Calculated properties

The reaction O-InMe2* + NH2 → O-InMe(CH2)* + NH3 (hydrogen abstraction by a radical; following O-H* + InMe3 → O-InMe2* + CH4; the grafted In is bonded to one O and one OH of the surface) on α-cristobalite SiO₂(101) with a single-silanol surface concentration of 4.9 × 10¹⁴ cm⁻² (1.63 nm² cell) was studied in r2SCAN+rVV10, where its calculated gap of the thin slab with its surface states (before the step) equals 5.18 eV, its calculated gap of the thin slab with its surface states (at the transition state) equals 2.21 eV and its calculated gap of the thin slab with its surface states (after the step, with any gaseous product gone) equals 3.17 eV.